Compound	System	Functional	Shortest Ni-Al distance (adsorbate Ni, surface Al) [Å]	Shortest nickel-nickel bond from adsorbate to surface [Å]	Shortest O-Al distance (adsorbate O, surface Al) [Å]	Shortest C-Ni distance (adsorbate C, surface Ni) [Å]	Shortest N-Al distance (adsorbate N, surface Al) [Å]	Longest intra-adsorbate C-C bond length [Å]
Ni(CH3N(CH3)CH2C(CH3)O)(dmap) adsorbed on Al/Ni-terminated NiAl(110)	dmap: 1-dimethylamino-2-propoxide	rev-vdW-DF2	2.52	2.52	1.86	2.06	2.21	1.54